DFT results

Formula, Symmetry, Case, Theory, Result
AgCu2Sn, Pm, -0.8% uniaxial strain along [010], DFT-LDA, longest Cu bond length in the first coordination shell 3.127 Å; mean transverse normal strain 0.360 %
CuInW2O8, C2/c, -1% biaxial strain in the (001) plane, GGA-PBEsol, longest Cu bond length in the first coordination shell 2.262 Å; strain perpendicular to the (001) plane 0.811 %
Cu₈NiPt₃, "Pmmm, No. 47", -, GGA-PBEsol, longest Cu bond length in the first coordination shell 2.610 Å
CuCo, "Cmmm, No. 65", at 20 GPa, GGA-PBEsol, longest Cu bond length in the first coordination shell 2.808 Å; relative volume change -7.916 %